First-principles data

[HSE06 ΔSCF on r2SCAN+rVV10 geometries] GaN(10-10), with one F on each top Ga and one H on each top N, surface Ga atom (bonded to 3 N, and to O of the adsorbate; 1.6 Å below the adsorbate-free surface's top heavy atom) beside reacted MoO2Cl2 (turned into Cl2FMoO2 (with F from the slab, on F and Ga)), adsorbed at an areal density of 1.01/nm² (remark: its lab check passed, but had no case like this; other products may be lower): core-level Ga 2p3/2 binding-energy shift (relative to the substrate's own line) = 0.18 eV
[LAK on r2SCAN geometries] amorphous In-Ga mixed oxide with a molar In-to-Ga ratio of 3:1, O atom (bonded to 3 In and 1 Ga; 2.73 Å from the defect) at an O vacancy holding two H (charge +2; as one H on metal and a hydroxyl; the missing O was bonded to 3 In and 1 Ga; nearest metals Ga at 2.0 Å, In at 2.1 Å, In at 2.2 Å, In at 2.4 Å and In at 3.6 Å) (remark: such values missed their lab check; a learned potential made the glass): quadrupole coupling C_Q of ¹⁷O = -2.46 MHz
[r2SCAN + transition-state theory with a kT/h prefactor] model 2 of the a-HfO2/a-SiO2 interface with a nearby oxygen vacancy, 0.6 Å into the amorphous SiO2 from interface 1, total charge 0, reaction: the O vacancy + H2 → 2 H on its cations (remark: one path at one site in one model; the bonds that change differ from those named; not checked against measurements): log10 of the zero-point-corrected forward rate per second (at 125 °C) = -15.4, log10 of the zero-point-corrected forward rate per second (at 400 °C) = -3.6, log10 of the zero-point-corrected reverse rate per second (at 125 °C) = -18.9, log10 of the zero-point-corrected reverse rate per second (at 400 °C) = -5.7
[RPBE//r2SCAN+rVV10] initially bare Si(111), with adatoms and rest atoms (2×2), after adsorbing 11.7 Cl per nm², removal of one surface atom as SiCl2(g), 1.53 nm² cell (remark: not checked against measurements; a rebuilt layer, which a real surface needn't reach; an upper bound): removal energy (at the easiest site found, with any ligands taken from the surface) = -0.34 eV
[DFT-r2SCAN] amorphous Ga-Zn mixed oxide with a molar Ga-to-Zn ratio of 1:5, O atom (bonded to 4 Zn; 3.48 Å from the defect) at interstitial H (charge -1; as a hydroxyl; nearest metals Zn at 2.5 Å, Zn at 2.5 Å, Zn at 2.6 Å, Zn at 2.6 Å and Zn at 2.9 Å) (remark: such values missed their lab check; a learned potential made the glass; it may ionize in a larger cell; metals trap two of the electrons, and in HSE06 such forms are almost never as stable as charge +1; includes a lasting rearrangement of the glass): quadrupole coupling C_Q of ¹⁷O = -3.21 MHz, field-gradient asymmetry η = 0.26
[HISS] alpha-Al2O3 in No. 167, fluorine–vacancy defect pair (F(O)–Vac(O)), overall spin moment 1 μB when the defect charge is 0, 0 μB when it is -1: mass-weighted displacement ΔQ between the charge states (0/-1) = 1.55 amu^½ Å, largest displacement of an atom between the charge states (0/-1) = 0.17 Å
[RPBE//rev-vdW-DF2] HCHO adsorbed on Al/Cu-terminated θ-CuAl2(101) (remark: the same calculation in rev-vdW-DF2 missed its lab check): adsorption energy (negative if bound) = -0.92 eV, formation energy (against CH4(g), H2O(g) and H2(g)) = 1.45 eV
[ωB97M-V/SMD//B3LYP-D4] H2O2-mediated Hf–O bond scission in the HfO2 model cluster Hf(OH)F2-OHf(OH)3 in water without cleavage of the etchant's O–O bond, extra explicit waters: 3, etchant: 1 M, path: new group binds to the metal first (remark: this method missed its lab check; the metal has fewer neighbors than in many solids, so may react far more easily than its film; the metal may hold too few waters; ωB97M-V's barriers on metals are below measured ones; forms with a further bridge, which can be much lower, were left out): Gibbs energy barrier at 25 °C (largest rise from the reactants or any minimum reached first) = 67.5 kJ/mol, log10 of the Eyring rate per bond in s⁻¹ (25 °C, 1 mol/L of etchant) = 1.0
[LAK on r2SCAN geometries] Pmc2₁ MgZnO2 with an Cl-for-O substitution level of 1.56% (6.6×10²⁰ cm⁻³), ordered alloy, periodic array of neutral dopants, site beside 2 Mg and 2 Zn, at the undoped r2SCAN lattice, site symmetry m, no spin-orbit coupling (remark: not checked against measurements; another form is close in energy, and other methods may prefer it): shift of the valence band edge on doping (aligned at the host's cores) = -0.023 eV, spectral weight kept by the valence band edge = 96 %, share of the valence band edge on Cl = 0.1 %, shift of the conduction band edge on doping (aligned at the host's cores) = 0.011 eV, spectral weight kept by the conduction band edge = 99 %, share of the conduction band edge on Cl = 0.7 %
[r2SCAN+rVV10] a 3-atom Sb cluster on Ru(0001), with a full layer of H in fcc hollows, lowest flat-lying form: shortest Sb-Sb distance within the cluster = 3.16 Å, shortest distance to a surface Ru atom = 2.62 Å, net Bader charge on the cluster = 0.92 e, net Hirshfeld spin moment on the cluster = 0.0 μB, adhesion energy against the free cluster frozen in this shape (positive if bound) = 5.98 eV
[r2SCAN+rVV10] 1H-WSe2 monolayer (free-standing) with two nearest-possible Se vacancies on opposite faces, plus one Ar atom (remark: r2SCAN+rVV10 missed its lab check on the few such cases measured; bonds of the sheet break open; new bonds form within the sheet): energy relative to the free gas (at the transition state for passing through) = 5.52 eV, barrier to pass through the sheet from its physisorption well = 5.67 eV
[G0W0@ωB97X-D3(BJ)//ωB97X-D3(BJ)] gaseous SiH3(tBu), name: (tert-butyl)silane (remark: not checked against measurements): binding energy of occupied level 10 (counted from the highest, with levels of like energy grouped) = 22.4 eV, binding energy of occupied level 11 (counted from the highest, with levels of like energy grouped) = 25.4 eV